Computed values

Q: What does DFT (r2SCAN) give for monoclinic Ba3In3Sn (space group No. 12)?
A: The nearest neighbours (In–Sn) is 2.99 Å, the nearest neighbours (In–In) is 3.12 Å, the nearest neighbours (Ba–Sn) is 3.57 Å and the nearest neighbours (Ba–In) is 3.62 Å.

Task: estimate the DFT (r2SCAN) result for orthorhombic Pt5Al2Si (space group No. 55).
Answer: states at the Fermi level per eV per atom of its element (Pt 5d) 0.32, states at the Fermi level per eV per atom of its element (Al 3p) 0.30 and states at the Fermi level per eV per atom of its element (Si 3p) 0.18

Q: What does DFT (r2SCAN) give for Ba2Mg4Ga3Al (space group P-4m2)?
A: The volume is 26.4 Å³ per atom.

Q: What does DFT (r2SCAN) give for tetragonal LaCoGe3 (space group No. 107)?
A: The mean interband ε2 from 800 to 2500 nm is 33.